DFT results

LDA run on TiMo3 (Cmmm, No. 65), (010) slab, 11.2 Å film finished: workfunction = 4.96 eV
r2SCAN+SOC run on La3RhPt2In3 (P-62m, No. 189), (10-10) slab, 6.6 Å film finished: workfunction = 2.72 eV
N12-SX run on AuAsTe (Pnma, No. 62), (110) slab, 8.5 Å film (remark: doubtful: this k-mesh is coarse for a metal) finished: workfunction = 5.02 eV
HSE06 run on IrIn (C2/m, No. 12), (010) slab, 4.4 Å film finished: workfunction = 4.58 eV
HSEsol run on Ca3Pt4Ga2 (C2/m, No. 12), (110) slab, 7.8 Å film finished: workfunction = 3.40 eV
HISS run on Mn2FeAs (F-43m, No. 216), (110) slab, 6.0 Å film (remark: doubtful) finished: workfunction = 4.21 eV
HSE06 run on Rh4CoGa5 (P4/mmm, No. 123), (110) slab, 6.3 Å film (remark: doubtful) finished: workfunction = 4.63 eV
r2SCAN run on Bi3S4 (R-3m), sheet, 2 layers (remark: doubtful) finished: workfunction = 4.81 eV
PBEsol run on In3Se4, neutral In vacancy (VIn) (6-fold site) in a sheet, 28-atom cell (remark: doubtful) finished: workfunction = 5.73 eV
LDA run on La2PdCuGe2 (P-6m2, No. 187), (11-20) slab, 8.6 Å film finished: workfunction = 4.01 eV
r2SCAN run on Ti3Ru4Zn (R-3m, No. 166), (11-20) slab, 8.6 Å film finished: workfunction = 4.62 eV
SCAN+rVV10 run on CaAgCuSi2 (I-4m2, No. 119), (100) slab, 6.2 Å film (remark: doubtful) finished: workfunction = 4.12 eV